Simulation summary

| formula | system | theory | remark | result |
|---|---|---|---|---|
| F occupying the oxygen site in underdense a-InGaZnO4 (ρ = 5.24 g cm⁻³) | at an O site originally bonded to Zn at 2.02 Å, Zn at 2.04 Å, In at 2.22 Å, In at 2.23 Å, Fermi level at the conduction band minimum, against ½F2 and ½O2 | DD-PBE0 | a learned potential made the glass; not checked against measurements; one site in one model | formation energy in charge state +1 -0.42 eV; formation energy in charge state -1 -0.35 eV |
| extra H atom at an interstitial site near the amorphous Al2O3/amorphous InGa3Zn2O8 interface | 6.4 Å into the amorphous InGa3Zn2O8 from interface 1, bonded to 1 O at charge +1, bonded to 2 Zn at charge -1, Fermi level at the VBM of amorphous InGa3Zn2O8, against H2 molecules | HSE06 | one site in one model; not checked against measurements | defect formation energy in charge state +1 -3.36 eV; defect formation energy in charge state -1 3.65 eV |